First-principles data

hybrid DFT (HSE06) predicts that the (0001) facet of trisodium bismuthide (Na3Bi) in P-3c1 (14.4 Å film) has an average distance from each atom to its closest neighbor of 3.173 Å, a film thickness measured between the outermost atomic centers of 12.51 Å and a shortest nearest-neighbor distance of 3.133 Å.
hybrid DFT (HSE06) gives the (100) surface of Cs2SbOF5 in I4mm (9.5 Å film) an average distance from each atom to its closest neighbor of 2.190 Å, a film thickness measured between the outermost atomic centers of 8.882 Å and a shortest nearest-neighbor distance of 1.829 Å.
r²SCAN+D3(BJ) predicts that a two-dimensional structure of BSe2Ta2 in R-3m (3 layers) has an average distance from each atom to its closest neighbor of 2.418 Å, a thickness d from the bottommost to the topmost atom of 23.90 Å and an average layer spacing d_avg of 9.001 Å.
DFT (r2SCAN) predicts that F4IrO2Rb2(1 1 0) in C2/m (10.3 Å film) has an average distance from each atom to its closest neighbor of 2.109 Å, a film thickness measured between the outermost atomic centers of 8.505 Å and a shortest nearest-neighbor distance of 1.777 Å.